First-principles data

CaLaPt2Ni6B2 [P6/mmm] by HSEsol (remark: doubtful: the average over energy may be far from the value at the Fermi level itself, and can even change the other way) → DOS within ~0.4 eV of E_F 0.229 states/eV per atom
Ni5As [C2/m] by r2SCAN+rVV10 → DOS within ~0.4 eV of E_F 1.234 states/eV per atom
HfTi2N4 [Cmcm], neutral missing N atom (next to 4 Ti), 42 atoms/cell by HSEsol → DOS within ~0.4 eV of E_F 0.073 states/eV per atom
Gd6FeBi2 [P-62m], substitutional Sb impurity at the Bi site, 1 of 6 replaced by PBEsol (remark: doubtful) → DOS within ~0.4 eV of E_F 2.173 states/eV per atom, spin polarization around the Fermi energy -49.49 %, cell spin magnetic moment 131.7 μB, maximum local spin moment 7.311 μB
Ta5CN4 [P-6m2] by PBEsol → DOS within ~0.4 eV of E_F 0.312 states/eV per atom
TiAl2 [I41/amd], substitutional Sb impurity at the Al site (next to 8 Al and 4 Ti), 1 of 16 replaced by HSE06 → DOS within ~0.4 eV of E_F 0.387 states/eV per atom
YMn6Sn6 [P6/mmm], substitutional Ti impurity at the Mn site, 1 of 18 replaced by r²SCAN (remark: doubtful) → DOS within ~0.4 eV of E_F 0.629 states/eV per atom, spin polarization around the Fermi energy -40.00 %, cell spin magnetic moment 57.69 μB, maximum local spin moment 3.846 μB
YPt6B2 [P-31m] by PBEsol → DOS within ~0.4 eV of E_F 0.314 states/eV per atom
Sr2Au3Zn4Sn [P-4m2] by r2SCAN+D3(BJ)-ATM → DOS within ~0.4 eV of E_F 0.407 states/eV per atom
ScMnFe2C [P4/mmm], neutral H interstitial, 40 atoms/cell by v2-sregTM → DOS within ~0.4 eV of E_F 0.486 states/eV per atom, cell spin magnetic moment 0.010 μB, maximum local spin moment 2.027 μB
La5Ga2 [Ibam] by r2SCAN+SOC → DOS within ~0.4 eV of E_F 1.077 states/eV per atom
Nb3Si5C8 [P3m1], substitutional Ta impurity at the Nb site (site 3 of 3), with 8.33% tantalum by LDA → DOS within ~0.4 eV of E_F 0.348 states/eV per atom